## C40 TaGe₂
r2SCAN results
theoretical density: 11.26 g/cm3
ΔE vs. competing phases: 26 meV per atom
cohesive energy: 5.41 eV/atom
total density of states (TDOS) at E_F: 0.39 per eV per atom
lab value: density 11.392 g/cm³ (CrSi2 type, X-ray density)

## La₂Y₂O₅ [R3̄m]
r2SCAN results
polarization contrast in reflectance at 633 nm: 11 points
mean imaginary relative permittivity ε″ due to interband transitions in the 800–2500 nm range: 11.1
spectrally averaged (700–1350 nm) volume-normalised absorption of a small nanosphere in water: 16.2 μm² per μm³
spectrally averaged (400–700 nm) volume-normalised absorption of a small nanosphere in water: 27.8 μm² per μm³

## Fe₄RuSi₅ [Pmma], (001)-oriented surface, treated as non-magnetic
PBEsol results
electron work function: 5.0 eV

## Ti2TeO6 [C2]
r2SCAN results
ε_∞ (r2SCAN): 6.19